Computed values

cubic TiPdNiGa (No. 216) by r2SCAN -> bulk modulus 177 GPa
monoclinic SnGeS₂Se₂ (No. 8), +1% isotropic strain within the (100) plane by HSE06+D3 -> lattice constant a 13.75 Å, lattice constant b 3.649 Å, lattice constant c 6.328 Å, density 4.853 g/cm³, mean distance to the nearest neighbour 2.502 Å, shortest distance from Ge to its first shell of neighbours 2.440 Å
monoclinic Nb₂Re₂S₇Te (No. 6), +0.5% [010] uniaxial strain by HLE17 -> hole mass (harmonic mean over directions) 1.554 m_e
tetragonal Ta₂MoSi₂ (No. 127) by PBEsol -> elastic constant C33 308.7 GPa, elastic constant C44 160.3 GPa, Poisson's ratio (Hill average) 0.264, longitudinal speed of sound in a polycrystal 5.947 km/s, transverse speed of sound in a polycrystal 3.366 km/s, elastic Debye temperature 451.7 K
monoclinic BaCaSeTe (No. 11), Pm-ordered, unlike-pair fraction 50% by PBEsol -> calculated band gap 1.3 eV
rhombohedral Cs₃In₃P₂ (No. 166) by mTASK -> density of states within about 0.2 eV of the Fermi level 1.101 states/eV per atom
hexagonal Sc₆CuTeSe (No. 189) by rMS-RPBEl -> density of states within about 0.4 eV of the Fermi level 1.038 states/eV per atom
monoclinic Zr₂CoNiSi₂ (No. 12), +1.5% [100] uniaxial strain by HSE12s -> calculated band gap 0.0 eV